Compound & Symmetry & Case & Theory & Remark & Result \\
\hline
a C dangling bond (backed by three C, a C on a Si site of the top layer) near the interface of SiO2 on the polar faces of 4H-SiC (model 4) & - & 0.9 Å into the 4H-SiC from interface 1, the Si face, (0001), of 4H-SiC against SiO2, total charge 0, reaction: C-H + H′2 → C-H′ + HH′ & r2SCAN meta-GGA & one path at one site in one model; the same calculation in HSE06 missed its lab check & energy of the initial state relative to the neutral passivated site alone and H2 in the gas 0.14 eV; energy of the transition state relative to the neutral passivated site alone and H2 in the gas 4.34 eV; energy of the final state relative to the neutral passivated site alone and H2 in the gas 0.14 eV \\
BAs & F$\bar{4}$3m & intrinsic-type stacking fault on the (111) plane, normal strain of −3% across the plane (negative = compressive), σ$_{⊥}$ held at the resulting value and its work included & LDA on r²SCAN geometries & - & step in an electron's potential energy across the fault (going towards the cation face) -0.084 eV \\
the reaction SiBrCl3* → SiCl3* + Br* on Si-terminated C54-TiSi2(111) & - & - & RPBE//rev-vdW-DF2 & the reactant is unbound in this method, so this means little & activation barrier from the adsorbed reactant 0.71 eV \\
the gas-phase dissociation IrOF3⁺ → IrOF2 + F⁺ & - & - & ωB97M-V//ωB97X-D3(BJ) & not checked against measurements & dissociation energy at 0 K 8.80 eV \\